Simulation summary

Calculations on CaRhCoP2 (space group I-4m2) with MACE-MPA-0 (machine-learned potential) yield an elastic constant C44 of 58.28 GPa, a Voigt-Reuss-Hill Poisson ratio ν_VRH of 0.262, a longitudinal acoustic velocity (polycrystalline average) of 5.646 km s⁻¹, a speed of sound (shear waves, polycrystal) of 3.208 km s⁻¹ and a θ_D^el of 431.6 K. Calculations on Cd4Cl3FAt4 (space group I-42m) with LDA yield a mean atomic volume of 27.2 A^3/atom.